DFT results

MgGeN2 (space group R-3m), on the lattice of MgSnN2 / PET-OMat-S+D3(BJ) (machine-learned potential) / shear modulus (Hill average): 58.28 GPa / Young's modulus (Hill average): 139.7 GPa / elastic constant C11: 193.7 GPa / elastic constant C12: 52.71 GPa / elastic constant C13: -10.80 GPa / elastic constant C33: 244.7 GPa
Ag5BiS4 (space group #36) / WC (remark: doubtful: the result may have an error that comes from the set-up or the analysis) / electron effective mass: 0.29 m_e
AlHf (space group #187), under uniaxial strain of +2% in the [1-100] direction / DFT (PBE) / density of states within about 0.2 eV of the Fermi level: 1.105 states/eV per atom / mean Fermi velocity: 3.736 10⁵ m/s / energy relative to the unstrained cell: 1.864 meV/atom / uniaxial stress, positive in tension: 1.640 GPa
silicon dioxide (space group #33), under uniaxial strain of +1.2% in the [001] direction / PBE+D3(BJ) / energy relative to the unstrained cell: 0.237 meV/atom / uniaxial stress, positive in tension: 0.796 GPa
magnesium tin nitride (space group #166) / DFT (PBE) / density: 4.478 g/cm³ / mean distance to the nearest neighbour: 2.013 Å / lattice constant a: 3.527 Å / lattice constant c: 17.66 Å / mean distance from the Sn site to its 2 nearest neighbours: 1.926 Å
tetragonal barium titanium oxide (space group #99), (001) plane strained biaxially by +0.75% / GW (G₀W₀@PBEsol) / computed smallest direct gap: 3.631 eV [experiment: unstrained BaTiO3 (tetragonal, P4mm): smallest direct gap = 3.13 eV (single crystal, 298 K, from k^2 extrapolation, optical absorption edge)]
Ni2PtRuSi4 (space group #6) / SevenNet-l3i5 (machine-learned potential) / bulk modulus: 172 GPa
MoS3TeV (space group #156), (0001) plane strained biaxially by +1.2% / PBE+D3(BJ) (remark: doubtful: the average over energy may be far from the value at the Fermi level itself, and can even change the other way) / density of states within about 0.2 eV of the Fermi level: 0.400 states/eV per atom / spin polarisation near the Fermi level: -56.12 %
Al4Sb3Bi (space group Pmm2) / MACE-MPA-0 (machine-learned potential) / lowest optical phonon at the zone centre (negative if imaginary): 52.54 cm⁻¹
Cd2O4Pb (space group #55) / DFT (PBEsol) / volume: 13 Å³/atom
pyrochlore-type lanthanum zirconate / DFT (PBE) / computed smallest direct gap: 3.972 eV
AsNb2P (space group #44), under uniaxial strain of +3% in the [010] direction, other dimensions fixed / optB88-vdW / density of states within about 0.2 eV of the Fermi level: 0.207 states/eV per atom / energy relative to the unstrained cell: 12.90 meV/atom / uniaxial stress, positive in tension: 7.832 GPa